Compound, Space group, System, Functional, Remark, Result
Zr6K2O6N3, No. 162, -, DFT-r2SCAN, -, D_calc 5.22 g/cm3; cohesive energy per atom 6.57 eV per atom; total DOS at the Fermi energy 0.208 per eV per atom
Nb3Se2S4 (110), No. 86, -, DFT-r2SCAN, -, specific surface energy 0.44 J/m²
Mo3NaSe3, No. 62, -, DFT-HSE06, -, calculated E_g 0.00 eV
Cu2Ge2Te3, R-3m, (0001) surface, DFT-r2SCAN, -, specific surface energy 0.15 J/m²
ordered Mg0.2Zn0.8S, No. 31, -, "a learned potential, on a structure that the potential relaxed and DFT didn't", -, "V_MLIP (MLIP-relaxed geometry, not DFT-relaxed) 19.22 Å^3/atom; MLIP formation energy (MLIP-relaxed structure, no DFT relaxation) -1.121 eV per atom; ML-potential decomposition energy (negative if stable, structure relaxed by the potential and not by DFT) 51 meV per atom"
GaKAs4, No. 62, -, "the study of doping limits (r²SCAN, against HSE06's band edges)", -, "lowest Fermi level attainable by p-type doping, referenced to the VBM 0.00 eV; n-type dopability limit below the conduction-band minimum (CBM) -0.22 eV"
Ti3La2O9, No. 12, -, DFT-r2SCAN, -, magnetic moment per atom 0.00 μ_B/atom
HgAg2SiO4 (111), No. 42, -, DFT-r2SCAN, -, specific surface energy 0.58 J/m²
Li6Zn3N4, P-3m1, -, DFT-r2SCAN, -, D_calc 3.82 g/cm3; energy relative to competing phases 26 meV per atom; cohesive energy per atom 2.95 eV per atom
Ho2Ge2O7 (holmium pyrogermanate), No. 12, (110) facet, DFT-r2SCAN, 4f levels left out, ionization potential (IP) 6.88 eV
Nb17Hf16Ge15, No. 8, Vac_Nb^{0} center, DFT-r2SCAN, -, total magnetic moment change ΔM upon vacancy formation 0.00 μB
Ti15Ga5Sn4, Cmcm, -, DFT-r2SCAN, -, "maximum local moment m_max 0.53 μB; lowest energy among non-FM spin configurations, referenced to FM -8 meV per magnetic atom"
AuBe5-type Ni5Hf, -, -, DFT-r2SCAN, -, charge-current spin polarization P_j (majority spin positive) 17 %; minimum directional plasma frequency 2.84 eV; highest Drude plasma frequency along any direction 2.84 eV; ρ_0λ 16.8 10⁻¹⁶ Ω m²; ρλ along the best axis 16.8 10⁻¹⁶ Ω m²; ρλ along the worst axis 16.8 10⁻¹⁶ Ω m²
HfScN2, No. 129, -, DFT-r2SCAN, -, D_calc 9.12 g/cm3; energy relative to competing phases 18 meV per atom; cohesive energy per atom 7.08 eV per atom; total DOS at the Fermi energy 0.22 per eV per atom
NbYPb2O6, No. 15, -, DFT-r2SCAN, -, D_calc 7.92 g/cm3; energy relative to competing phases 59 meV per atom; cohesive energy per atom 5.82 eV per atom
SnCaTe2, No. 123, -, r²SCAN+rVV10, -, heat of formation -1.10 eV per atom